r2SCAN gives TaNb3O8 (Pmmm) (+1.5% biaxial strain in the (001) plane) (remark: doubtful) a strain energy Es of 9.112 meV atom⁻¹.
r2SCAN gives Ba2TiSnO6 (Pmm2, no. 25) (+0.8% uniaxial strain along [001]) a strain energy Es of 0.353 meV atom⁻¹ and a σ (uniaxial, tension positive) of 1.311 GPa.
GFN1-xTB (tight binding) predicts that Ni3PdSi4 (Pm, no. 6) (-1.2% uniaxial strain along [010]) (remark: doubtful: it relaxed to a cell whose proportions differ from the given one's by over 8%) has a strain energy Es of 0.464 meV atom⁻¹ and a σ (uniaxial, tension positive) of -0.752 GPa.
PET-OMAD-S (machine-learned potential) predicts that ordered Ge0.5Si4.5C (Cm, no. 8) (+3% biaxial strain in the (010) plane) has a strain energy Es of 21.63 meV atom⁻¹ and an average in-plane stress (tensile positive) of 6.703 GPa.
LDA gives Ge2Si (I-4m2, no. 119) (+2% biaxial strain in the (001) plane, other dimensions held) a strain energy Es of 9.502 meV atom⁻¹ and an average in-plane stress (tensile positive) of 3.421 GPa.
PBE predicts that CaCu2O2 (I41/amd, no. 141) (-1% biaxial strain in the (001) plane) has a strain energy Es of 1.410 meV atom⁻¹.
MACE-MPA-0+D3(BJ) (machine-learned potential) predicts that BaCuF4 (Cmc21, no. 36) (+1.5% biaxial strain in the (001) plane) has a strain energy Es of 1.320 meV atom⁻¹ and an average in-plane stress (tensile positive) of 0.922 GPa.
PET-OMAD-S (machine-learned potential) predicts that Ba2LaNbO6 (C2/m, no. 12) (-3% biaxial strain in the (001) plane) has a strain energy Es of 12.26 meV atom⁻¹ and an average in-plane stress (tensile positive) of -4.404 GPa.